Crystal; Space group; Method; Elastic constant (C11) [GPa]; Elastic constant (C12) [GPa]; Elastic constant (C13) [GPa]; Elastic constant (C33) [GPa]; Elastic constant (C44) [GPa]; Elastic constant (C14) [GPa]
trigonal intermetallic BaCaAg2In2; P-3m1; r2SCAN meta-GGA; 76.6; 39.1; 24.2; 46.5; 7.0; -0.2